DFT results

Si(111)(2×2) + 15.6 Br/nm², adsorbed on the bare adatom–rest-atom surface (1.53 nm² slab cell) was studied in r²SCAN+rVV10 (remark: a rebuilt layer, which a real surface needn't reach), where its mean Bader charge of added Br bonded to 1 Si equals -0.67 e and its mean Br-Si bond distance for added Br coordinated to 1 Si equals 2.235 Å.